Compound	System	Method	Remark	Result
InAs (space group F-43m) doped with 2.8×10²⁰ cm⁻³ Se occupying 1.56% of the As sublattice	neutral dopants in a periodic supercell, lattice constants fixed at the undoped r2SCAN+rVV10 values, without SOC	TASK on r2SCAN geometries	not checked against measurements	VBM shift upon doping, with host-core alignment -0.032 eV; unfolded weight at the valence band edge E_v 98 %; Se character at the top of the valence band 0.5 %; conduction-band shift ΔE_c relative to the undoped crystal, aligned at the host cores -0.047 eV; conduction-band-edge spectral weight after doping 99 %; Se-projected weight of the conduction-band edge 0.7 %
Bi-doped Si (Fd-3m, 2.3×10²⁰ cm⁻³, 0.463 at.% substitutional Bi)	periodic dopants in charge state q = 0, undoped lattice parameters from r2SCAN, w/o SOC	r2SCAN meta-GGA	not checked against measurements	VBM shift upon doping, with host-core alignment -0.010 eV; unfolded weight at the valence band edge E_v 100 %; Bi character at the top of the valence band 0.8 %; conduction-band shift ΔE_c relative to the undoped crystal, aligned at the host cores -0.030 eV; conduction-band-edge spectral weight after doping 97 %; Bi-projected weight of the conduction-band edge 2.1 %
β-Ga2O3 (space group C2/m) doped with 1.6×10²¹ cm⁻³ Ti (4.17% substitution on the Ga sublattice)	uncharged dopants in a regular array, each next to 6 oxygen atoms, r2SCAN lattice as before doping, mirror-only site symmetry, SOC ignored	LAK on r2SCAN geometries	not checked against measurements; dopant states pin the Fermi level, so the carrier count is an estimate	VBM shift upon doping, with host-core alignment -0.019 eV; unfolded weight at the valence band edge E_v 99 %; Ti character at the top of the valence band 0.1 %; spin splitting at the top of the valence band (E_minority − E_majority) -0.001 eV; conduction-band shift ΔE_c relative to the undoped crystal, aligned at the host cores 0.117 eV; conduction-band-edge spectral weight after doping 81 %
1.5×10²¹ cm⁻³ In-doped Si3Ge (P-4m2 host, Ge-site dopant fraction 12.5%)	long-range-ordered alloy, regularly spaced neutral dopants, constrained to the pristine r2SCAN cell, no SO coupling	HSE06 on r2SCAN geometries	not checked against measurements	VBM shift upon doping, with host-core alignment 0.301 eV; unfolded weight at the valence band edge E_v 86 %; In character at the top of the valence band 9.8 %; conduction-band shift ΔE_c relative to the undoped crystal, aligned at the host cores 0.091 eV; conduction-band-edge spectral weight after doping 96 %; In-projected weight of the conduction-band edge 5.7 %
2H-WSe2 (P63/mmc) doped on the Se site to As/(As + Se) = 6.25% (2.0×10²¹ cm⁻³)	layered bulk, neutral dopants in a periodic supercell, undoped r2SCAN+rVV10 lattice parameters, without SOC	LAK on r2SCAN+rVV10 geometries	not checked against measurements	VBM shift upon doping, with host-core alignment 0.224 eV; unfolded weight at the valence band edge E_v 88 %; As character at the top of the valence band 7.8 %; spin splitting at the top of the valence band (E_minority − E_majority) 0.055 eV; conduction-band shift ΔE_c relative to the undoped crystal, aligned at the host cores 0.068 eV; conduction-band-edge spectral weight after doping 96 %
Nb-doped In2O3 (Ia-3, 9.5×10²⁰ cm⁻³, 3.12% of In sites substituted)	neutral dopants periodically arranged on sites of symmetry 2 with 6-fold oxygen coordination, undoped lattice constants from r2SCAN, SOC omitted	HSE06 on r2SCAN geometries	not checked against measurements; another form is close in energy, and other methods may prefer it; its carriers just fill a band of the ordered array, and might be free in a random alloy	VBM shift upon doping, with host-core alignment -0.083 eV; unfolded weight at the valence band edge E_v 89 %; Nb character at the top of the valence band 0.0 %; conduction-band shift ΔE_c relative to the undoped crystal, aligned at the host cores -0.177 eV; conduction-band-edge spectral weight after doping 98 %; Nb-projected weight of the conduction-band edge 0.5 %
F-43m InP with [O_P] = 1.2×10²¹ cm⁻³ (6.25% of P sites)	neutral dopants in a periodic supercell, lattice constants fixed at the undoped r2SCAN+rVV10 values, without SOC	TASK on r2SCAN geometries	not checked against measurements; its carriers are neither clearly free nor bound	VBM shift upon doping, with host-core alignment -0.129 eV; unfolded weight at the valence band edge E_v 88 %; O character at the top of the valence band 1.7 %
Si3Ge (space group P-4m2) in which B replaces 1.56% of the Ge atoms (1.9×10²⁰ cm⁻³)	long-range-ordered alloy, regularly spaced neutral dopants, constrained to the pristine r2SCAN cell, no SO coupling	r2SCAN meta-GGA	not checked against measurements	VBM shift upon doping, with host-core alignment 0.020 eV; unfolded weight at the valence band edge E_v 99 %; B character at the top of the valence band 0.7 %; conduction-band shift ΔE_c relative to the undoped crystal, aligned at the host cores 0.020 eV; conduction-band-edge spectral weight after doping 99 %; B-projected weight of the conduction-band edge 0.2 %
InP (space group F-43m) doped with 6.1×10²⁰ cm⁻³ Se occupying 3.12% of the P sublattice	neutral dopants in a periodic supercell, lattice constants fixed at the undoped r2SCAN+rVV10 values, without SOC	r2SCAN meta-GGA	not checked against measurements	VBM shift upon doping, with host-core alignment -0.059 eV; unfolded weight at the valence band edge E_v 99 %; Se character at the top of the valence band 1.5 %; conduction-band shift ΔE_c relative to the undoped crystal, aligned at the host cores -0.082 eV; conduction-band-edge spectral weight after doping 98 %; Se-projected weight of the conduction-band edge 1.5 %